| formula | space group | case | functional | result |
|---|---|---|---|---|
| Ti$_4$Fe$_2$In$_5$ | P2/m | - | GGA-PBE | a-axis length 7.418 angstrom; b 3.039 angstrom; unit-cell parameter c 8.969 angstrom; conventional unit cell angle β 95.20 degrees |
| HgS | P6$_3$mc | +2.25% biaxial (0001) strain at constant perpendicular cell length | PBEsol+D3(BJ) | strain energy 10.76 meV per atom; average in-plane stress (tensile positive) 3.011 GPa |